Calculated properties

r²SCAN+rVV10 with HSE06 band edges run on rhombohedral MoS2(0001)/K3P(0001) finished: valence offset (film less substrate) = -0.62 eV, conduction offset (film less substrate) = -0.08 eV
r²SCAN+rVV10 run on Fm-3m Rh(111) on P-6m2 InSe(0001) (remark: this method failed a lab check: work of separation) finished: work of separation = 1.15 J/m²
HSE06+SOC run on ZnS0.9375Te0.0625/ZnSe on ZnS0.1875Se0.8125(110) finished: electron barrier from the first layer into the second = 0.099 eV, hole barrier from the first layer into the second = -0.233 eV, computed first layer's gap = 2.473 eV, computed second layer's gap = 2.339 eV
a dielectric-dependent hybrid+SOC run on β-AlGaO3/β-AlIn0.25Ga0.75O3, coherently strained to (001)-oriented β-Ga2O3 (remark: this method failed a lab check: barrier for holes) finished: hole barrier from the first layer into the second = 0.039 eV
r²SCAN+rVV10 with HSE06 band edges run on Sb(0001) on ZrO2(001) (baddeleyite structure) finished: electron barrier = 1.53 eV
r²SCAN+rVV10 run on Co2Si-structured Ni2Si(210)/Sn(100) interface finished: work of separation = 1.96 J/m², work of adhesion (at most twice the metal's surface energy) = 1.19 J/m², contact angle = 0 degrees, spacing = 2.14 Å
r²SCAN with HSE06 band edges run on CuS2 on an AlN(0001) substrate (remark: this method failed its lab check) finished: electron barrier = 2.85 eV, hole barrier = 2.76 eV
r²SCAN+rVV10 with HSE06 band edges run on Fm-3m ZrB12(100) on Cmc21 Cs2Se3(010) (remark: this method failed a lab check: a barrier's change between two metals on one substrate) finished: electron barrier = 0.29 eV, hole barrier = 1.35 eV
r²SCAN with HSE06 band edges run on YGa on a Si(111) substrate (remark: this method failed its lab check) finished: electron barrier = 0.37 eV, hole barrier = 0.74 eV
r²SCAN with HSE06 band edges run on TiRu on Ge(111) (remark: this method failed its lab check) finished: electron barrier = 0.53 eV, hole barrier = 0.12 eV
r²SCAN+rVV10 run on Fm-3m Ni(111) on Fm-3m Pd(111) finished: work of separation = 4.25 J/m², shortest distance across = 2.38 Å, contact potential = -0.22 eV
r²SCAN+rVV10 run on Ti2AlC(0001) grown on Ni2Si(001) finished: work of separation = 4.50 J/m², shortest distance across = 2.26 Å, contact potential = 0.06 eV